Computed values

| compound | symmetry | case | method | result |
|---|---|---|---|---|
| TiWRu₂ | P4/mmm, #123 | biaxially strained by -4.5% in the (001) plane | rSCAN | average DOS within approximately ±0.2 eV of the Fermi level 0.627 states/eV per atom; average Fermi velocity 5.555 10⁵ m/s |
| TaHfSi | P3₂12, #153 | - | DFT (r2SCAN) | average DOS within approximately ±0.2 eV of the Fermi level 0.613 states/eV per atom |
| MgCu2-type ZrV₂ | - | biaxially strained by -1.2% in the (001) plane | DFT (r2SCAN) | average DOS within approximately ±0.2 eV of the Fermi level 2.051 states/eV per atom; strain energy 0.258 meV atom⁻¹; half-trace of the in-plane stress tensor (compression negative) -0.031 GPa |
| Cu3Au-type HfIr₃ | - | - | vdW-DF-cx | average DOS within approximately ±0.2 eV of the Fermi level 0.690 states/eV per atom; average Fermi velocity 5.077 10⁵ m/s; Hill shear modulus 163.7 GPa; Hill Young's modulus E_H 416.9 GPa; c11 440.3 GPa; c12 239.1 GPa |